{"formula": "CuInI2", "sg": "I-42d", "xc": "HSE06+D3", "heat of formation [eV atom⁻¹]": -0.29}
{"formula": "Mg3HgSn4As8", "sg": "P-4", "xc": "r2SCANh", "calculated VBM–CBM gap [eV]": 0.92}